Computed values

Task: estimate the hybrid DFT (HSE06) result for a threefold-coordinated Si atom with one dangling bond and three Si neighbours, near the interface between HfSiO4 and Si(001) (0.5 Å into the Si from interface 2, the lower (001) face of Si against HfSiO4, total charge +1, reaction: Si-H → bare Si + H in a nearby bond) (remark: one path at one site in one model; this method missed its lab check).
Answer: energy of the transition state relative to the neutral passivated site alone and a hole at the valence edge of Si 2.26 eV and energy of the final state relative to the neutral passivated site alone and a hole at the valence edge of Si 1.73 eV